Simulation summary

| Compound | Symmetry | Case | Method | Energy relative to the P-4m2 order with 67% unlike pairs [meV/atom] |
|---|---|---|---|---|
| Li2CuS2 | P-4m2 | P-4m2 order with 33% unlike pairs | PBE | 77.65 |